Calculations on the reaction O-H* + YCp3 → O-Y(C5H5)2* + CpH (first ligand exchange) on (0001) surface of α-Al2O3, hydroxylated with 15.3 bridging OH per nm² (1.37 nm² supercell) with transition-state theory on HSE06-D3(BJ)//r2SCAN+rVV10 (remark: r2SCAN+rVV10 missed its lab check on barriers) yield a log10(kf/s⁻¹) at 100 °C starting from the adsorbed pre-reaction complex of -0.4, a log10(kf/s⁻¹) at 200 °C starting from the adsorbed pre-reaction complex of 2.4, a log10(kf/s⁻¹) at 300 °C starting from the adsorbed pre-reaction complex of 4.2 and a log10(kf/s⁻¹) at 400 °C starting from the adsorbed pre-reaction complex of 5.4.

With transition-state theory on rev-vdW-DF2//r2SCAN+rVV10, we obtain for the reaction AsH2C(CH3)3(g) → AsHC(CH3)3* + H* (dissociative adsorption; AsHC(CH3)3 goes to the Ge rest atom and H to the Ge adatom) at an adatom and the nearest rest atom (bare Ge and bare Ge) on clean Ge(111)-(2×2) with adatoms (1.66 nm² surface cell) (remark: r2SCAN+rVV10 missed its lab check on barriers) a lg(k/s⁻¹), adsorbed state → TS, at 300 °C of 11.9, a lg(k/s⁻¹), adsorbed state → TS, at 400 °C of 12.0 and a lg(k/s⁻¹), adsorbed state → TS, at 500 °C of 12.0.

With transition-state theory on ωB97M-V//r2SCAN+rVV10 with a CCSD(T) cluster correction, we obtain for the etch step (*N)2(*NH)Si(NH2) + HF(g) + HF(g) → (*N)2(*NH)SiF + HF(g) + NH3(g) (HF replacing NH2, with a second HF as the proton's relay) on β-Si3N4(0001) surface with 6.0 NH2 and 6.0 NH groups per nm² (1.50 nm² surface cell) (remark: r2SCAN+rVV10 missed its lab check on barriers; a higher saddle may lie on the way; the saddle covers only a later part of the step) a log10 of the rate coefficient in s⁻¹ for crossing the activation barrier from the adsorbed state, 25 °C of -7.4, a log10 of the rate coefficient in s⁻¹ for crossing the activation barrier from the adsorbed state, 250 °C of 1.3 and a log10 of the rate coefficient in s⁻¹ for crossing the activation barrier from the adsorbed state, 600 °C of 5.9.

Calculations on the reaction Cl* + H* → HCl(g) (recombinative desorption) at two bonded surface atoms (Al-Cl and As-H) on otherwise clean AlAs(110) (1.36 nm² cell) with transition-state theory on rev-vdW-DF2//r2SCAN+rVV10 (remark: r2SCAN+rVV10 missed its lab check on barriers; the products lie above the transition state) yield a common logarithm of the barrier-crossing rate coefficient in s⁻¹ at 400 °C of 3.0, a common logarithm of the barrier-crossing rate coefficient in s⁻¹ at 550 °C of 4.9 and a common logarithm of the barrier-crossing rate coefficient in s⁻¹ at 700 °C of 6.2.

Calculations on the etch step *Ga + *NH2 + HF(g) + HF(g) → *Ga-F + HF(g) + NH3(g) (HF turning NH2 into NH3, with a second HF as the proton's relay) on GaN(0001) (0.75 ML NH2 + 0.25 ML NH3, occupying all Ga top sites) (1.05 nm² surface cell) with transition-state theory on r2SCAN+rVV10 (remark: not checked against measurements; a barrierless path may exist; a higher saddle may lie on the way; the polar slab has an unscreened field; the saddle covers only a later part of the step) yield a lg k from the beginning of the path, k in s⁻¹, at 25 °C of -11.1, a lg k from the beginning of the path, k in s⁻¹, at 250 °C of -1.0 and a lg k from the beginning of the path, k in s⁻¹, at 600 °C of 4.3.

Calculations on the etch step (*O)3Si(OH) + HF(g) + HF(g) → (*O)2SiF(OH) + *OH + HF(g) (HF breaking the Si-O back bond, with a second HF as the proton's relay) on amorphous SiO2 with 2.1 OSiMe3 and 2.1 OH per nm² (at the Si that starts bonded to O at 1.60, O at 1.61, O at 1.62 and O at 1.65 Å, whose 1.60 Å bond breaks, 1.45 nm² cell) with transition-state theory on RPBE//r2SCAN+rVV10 (remark: r2SCAN+rVV10 missed its lab check on barriers; a higher saddle may lie on the way; one patch of a glass that a learned potential made; one site of one small amorphous model) yield a log₁₀[k(25 °C)/s⁻¹] for reaction from the adsorbed complex of -13.5 and a log₁₀[k(250 °C)/s⁻¹] for reaction from the adsorbed complex of -3.1.

With transition-state theory on r2SCAN+rVV10, we obtain for the etch step (*Ge)(*GeH)(*Si)Si(OH) + H2O(g) + H2O(g) → (*Ge)(*Si)Si(OH)2 + *GeH2 + H2O(g) (H2O breaking the Si-Ge dimer bond, with a second H2O as the proton's relay) on Si0.5Ge0.5(100) fully covered by OH–Si–Ge–H dimers, with the adsorbates on alternating sides of the row (reacting Si initially bonded to O (1.66 Å), Si (2.36 Å), Ge (2.40 Å) and Ge (2.46 Å), breaking the 2.46 Å bond, cell area 1.22 nm²) (remark: this method missed its lab check on barriers; a higher saddle may lie on the way; one random arrangement of the alloy) a log₁₀[k(25 °C)/s⁻¹] for reaction from the adsorbed complex of -6.1 and a log₁₀[k(250 °C)/s⁻¹] for reaction from the adsorbed complex of 1.1.

Calculations on the reaction Cl* + H* → HCl (ligand's removal by adsorbed hydrogen; following HCl → Cl* + H*) on bare Pt(111) surface (1.07 nm² surface cell) with transition-state theory on r2SCAN+rVV10 (remark: not checked against measurements; its electronic state is in doubt; the products lie above the transition state) yield a log10[k(100 °C)/s⁻¹], starting from the first state of the path of 1.3, a log10[k(200 °C)/s⁻¹], starting from the first state of the path of 3.9, a log10[k(300 °C)/s⁻¹], starting from the first state of the path of 5.6 and a log10[k(400 °C)/s⁻¹], starting from the first state of the path of 6.8.

Calculations on the reaction BH3(g) → BH2* + H* (dissociative adsorption; BH2 goes to the Ge atom and H to the Sn atom) at neighbouring atoms of two dimers in one row (bare Ge and bare Sn) on clean Ge(001)-2×1 (2.56 nm² cell) with transition-state theory on r2SCAN+rVV10 (remark: this method missed its lab check on barriers) yield a lg(k/s⁻¹), adsorbed state → TS, at 300 °C of 5.4, a lg(k/s⁻¹), adsorbed state → TS, at 400 °C of 6.6 and a lg(k/s⁻¹), adsorbed state → TS, at 500 °C of 7.5.

Calculations on the reaction O-SnMe(NMe2)2* + H2O → O-SnMe(NMe2)(OH)* + HNMe2 (co-reactant's ligand exchange; following O-H* + SnMe(NMe2)3 → O-SnMe(NMe2)2* + HNMe2; the grafted Sn is bonded to one O and one OH of the surface) on hydroxylated (010) surface of β-Ga2O3 with terminal and bridging OH densities of 5.8 and 5.8 nm⁻², respectively (1.37 nm² surface cell) with transition-state theory on rev-vdW-DF2//r2SCAN+rVV10 (remark: r2SCAN+rVV10 missed its lab check on barriers; a higher saddle may lie on the way; the barrier may be largely the molecule's release from another site) yield a lg(k/s⁻¹), adsorbed state → TS, at 300 °C of 7.1 and a lg(k/s⁻¹), adsorbed state → TS, at 400 °C of 7.9.

Calculations on the reaction O-H* + TiCl4 → O-TiCl3* + HCl (first ligand exchange) on hydroxylated monoclinic HfO2(001), with 7.6 bridging OH per nm² (1.06 nm² cell) with transition-state theory on rev-vdW-DF2//r2SCAN+rVV10 (remark: r2SCAN+rVV10 missed its lab check on barriers; a lower path may exist) yield a log10(kf/s⁻¹) at 100 °C starting from the adsorbed pre-reaction complex of -5.2, a log10(kf/s⁻¹) at 200 °C starting from the adsorbed pre-reaction complex of -1.3, a log10(kf/s⁻¹) at 300 °C starting from the adsorbed pre-reaction complex of 1.3 and a log10(kf/s⁻¹) at 400 °C starting from the adsorbed pre-reaction complex of 3.1.